Simulation summary

Compound, Symmetry, Functional, States at the Fermi level [per eV per atom]
Hf7N8, "P-1, triclinic", r²SCAN, 0.20
dizirconium carbide, "R-3m, rhombohedral", r²SCAN, 0.53
Rh4Ti3Si, "Pmma, orthorhombic", r²SCAN, 0.72
CuNi4Y, "P-6m2, hexagonal", r²SCAN, 0.80